low-density amorphous InGaZnO4 (5.53 g/cm³), Ga atom (bonded to 4 O at 1.80 to 1.91 Å), quenched sample no. 1, free of defects; r2SCAN (remark: such values missed their lab check; a learned potential made the glass); quadrupole interaction constant C_Q of the ⁷¹Ga nucleus: 19.6 MHz; EFG asymmetry parameter η: 0.40
methylated amorphous SiO2 with 2.8 Si-CH3/nm² and 1.4 OH/nm² (model of SiOCH), reaction OH* + PhCOOH → C7H5O2* + H2O (PhCOOH = benzoic acid), supercell area 1.45 nm², p_gas = 10 Pa; transition-state theory on HSE06-D3(BJ)//r²SCAN+rVV10 (remark: not checked against measurements; one patch of a glass that a learned potential made; the slab may have a lower form); E_A (Arrhenius) for volatile product desorption at 250 °C: 0.36 eV; log10 k_des (k_des in s⁻¹) for the gaseous product at 250 °C: 11.1